CuClBr (Cm); PET-OMat-S (machine-learned potential) (remark: doubtful: it includes the strain energy of another functional's geometry); formation energy per atom: -0.6 eV per atom
NbTaN (#129); DFT-r2SCAN; formation energy per atom: -0.8 eV per atom
ordered In₀.₂₅Ga₀.₇₅Se (#8); SevenNet-0+D3(BJ) (machine-learned potential); formation energy per atom: -0.5 eV per atom
PtZrS₂Se₂ (#6), sheet, 1-layer-thick film; MACE-MPA-0+D3(BJ) (machine-learned potential); formation energy per atom: -0.7 eV per atom
Hg₃AuS₂ (#51); MACE-MPA-0 (machine-learned potential) (remark: doubtful: it includes the strain energy of another functional's geometry); formation energy per atom: 0.1 eV per atom
In₃P₂Sb (#119); PW91 (remark: doubtful: it includes the strain energy of another functional's geometry); formation energy per atom: -0.2 eV per atom
PbSO3 (P21/m); DFT (LDA) (remark: doubtful: it includes the strain energy of another functional's geometry); formation energy per atom: -1.7 eV per atom; vs experiment: PbSO3 (phase not stated): formation enthalpy -669.9 kJ/mol (298 K)
Nb₂TaSrC₆ (#8); PET-MAD-S 1.6 (machine-learned potential); formation energy per atom: 0.0 eV per atom
GaLa₃Br₃ (#221); PET-OMAD-S (machine-learned potential); formation energy per atom: -1.5 eV per atom
ordered Ba₀.₅Sr₀.₅ZrO₃ (#121); SevenNet-0 (machine-learned potential); formation energy per atom: -3.3 eV per atom
ordered In₀.₅Al₀.₁₂₅Ga₀.₃₇₅S₀.₂₅Se₀.₇₅ (#156); revPBE+D3(BJ) (remark: doubtful: it includes the strain energy of another functional's geometry); formation energy per atom: -0.5 eV per atom
ZrMoS4 (Cm); DFT-PBE (remark: doubtful: it includes the strain energy of another functional's geometry); formation energy per atom: -1.1 eV per atom
orthorhombic NiGe (Pnma); PET-OMat-S (machine-learned potential); formation energy per atom: -0.3 eV per atom
Ag₃KSe₂ (#12); WC (remark: doubtful: it includes the strain energy of another functional's geometry); formation energy per atom: -0.4 eV per atom
Zr₃CeO₈ (#221); RPBE (remark: doubtful: it includes the strain energy of another functional's geometry); formation energy per atom: -3.1 eV per atom
ordered GaAs₀.₅Sb₀.₅ (#156); DFT-PBEsol; formation energy per atom: -0.2 eV per atom
ε-indium monoselenide (#187), sheet, 1-layer-thick film; PBE+D3; formation energy per atom: -0.5 eV per atom
MoSi₄C₅ (#156); LAK (remark: doubtful: it includes the strain energy of another functional's geometry); formation energy per atom: 0.0 eV per atom
Sn₃CuAu₂ (#167); DFT-PBE (remark: doubtful: it includes the strain energy of another functional's geometry); formation energy per atom: 0.0 eV per atom
ordered Ta₀.₇₅Nb₀.₂₅NO (#8); DFT-r2SCAN; formation energy per atom: -2.1 eV per atom
Zn3STe2 (I-4m2); SevenNet-l3i5 (machine-learned potential); formation energy per atom: -0.5 eV per atom
TiAs₂ (titanium diarsenide) (#58); DFT (LDA) (remark: doubtful: it includes the strain energy of another functional's geometry); formation energy per atom: -0.8 eV per atom
ordered PbS₀.₆Te₀.₄ (#166); MACE-MPA-0 (machine-learned potential); formation energy per atom: -0.5 eV per atom
ScSbSeTe₂ (#160); LAK (remark: doubtful: it includes the strain energy of another functional's geometry); formation energy per atom: -0.7 eV per atom